HSE06@PBE predicts that wurtzite CdS in P63mc has a theoretical widest gap near the Fermi level of 2.129 eV and a theoretical gap between filled and empty levels of 2.129 eV. Experimentally, it has a band gap of 2.42 eV (wurtzite, at Γ). PBEsol predicts that Cl on the O site (next to 1 Ti) in tetragonal PbTiO3 (1 out of 18) (remark: doubtful: the moment doesn't fit the electron count, so bands are partly filled on this k-mesh) has a theoretical widest gap near the Fermi level of 1.761 eV and a theoretical gap between filled and empty levels of 0.000 eV. HSE06@PBE predicts that I on the Cl site (2-fold site) in triclinic ZrCl4 in P-1 (1 out of 24) has a theoretical widest gap near the Fermi level of 4.179 eV and a theoretical gap between filled and empty levels of 4.179 eV. PBE gives rhombohedral InAlO3 in R3c a theoretical widest gap near the Fermi level of 2.474 eV and a theoretical gap between filled and empty levels of 2.474 eV. HSE06 predicts that GaSc5N6 in P-6m2 has a theoretical widest gap near the Fermi level of 2.102 eV and a theoretical gap between filled and empty levels of 2.102 eV. mBJ gives N on the O site in alpha-quartz GeO2 in P3221 (x_N = 16.7%) (remark: doubtful) a theoretical widest gap near the Fermi level of 4.414 eV. In the lab, undoped GeO2 (hexagonal, quartz type, P3121) shows a band gap of 6.6 eV. PBE gives SrMgF4 in Cmc21 a theoretical widest gap near the Fermi level of 6.696 eV and a theoretical gap between filled and empty levels of 6.696 eV. PBEsol predicts that F on the O site (3-fold site) in polar orthorhombic ZrO2 (1 out of 16) has a theoretical widest gap near the Fermi level of 3.750 eV and a theoretical gap between filled and empty levels of 0.000 eV. Experiment gives undoped ZrO2 (phase not stated) a band gap of 5.6 eV (nominal reported gap). revPBE gives Co on the Li site in cubic LiBaF3 in Pm-3m (1 out of 8) a theoretical widest gap near the Fermi level of 4.742 eV and a theoretical gap between filled and empty levels of 0.809 eV. As measured, undoped LiBaF3 (Pm-3m) has a band gap of 9.8 eV. PBEsol gives a neutral Se vacancy defect in tetragonal ordered ZnSe0.25Te0.75 in P-4m2 (simulation box of 32 atoms) a theoretical widest gap near the Fermi level of 1.327 eV and a theoretical gap between filled and empty levels of 1.327 eV. optB88-vdW gives In on the Zn site (site 2 of 2) in rhombohedral ordered Mg0.25Cd0.25Zn0.5S in R3m (1 out of 8) a theoretical widest gap near the Fermi level of 1.299 eV and a theoretical gap between filled and empty levels of 0.000 eV. r2SCAN gives neutral interstitial O in tetragonal LaAlO3 in I4/mcm (simulation box of 40 atoms) a theoretical widest gap near the Fermi level of 4.363 eV and a theoretical gap between filled and empty levels of 4.363 eV. Measurements on undoped LaAlO3 (perovskite) find a band gap of 5.6 eV (d-state bandgap). PBE+D3(BJ) predicts that P on the Te site in orthorhombic ordered WS1.5Te0.5 in Pmn21 (1 out of 4) has a theoretical widest gap near the Fermi level of 0.490 eV and a theoretical gap between filled and empty levels of 0.000 eV. vdW-DF-cx predicts that N on the O site (3-fold site) in rhombohedral ordered Na0.5Li0.5NbO3 in R3 (1 out of 24) has a theoretical widest gap near the Fermi level of 1.769 eV and a theoretical gap between filled and empty levels of 0.287 eV. PBE gives orthorhombic ordered In0.5Ga0.5P0.5As0.5 in C222 (biaxially strained by -2.4% in the ordered crystal's own (110) plane) a theoretical widest gap near the Fermi level of 0.263 eV and a theoretical gap between filled and empty levels of 0.263 eV. PBE0 gives As on the P site in zinc-blende AlP (1 out of 27) a theoretical widest gap near the Fermi level of 3.157 eV and a theoretical gap between filled and empty levels of 3.157 eV. As measured, undoped AlP (zincblende, F-43m) has a band gap of 2.45 eV (298 K, indirect).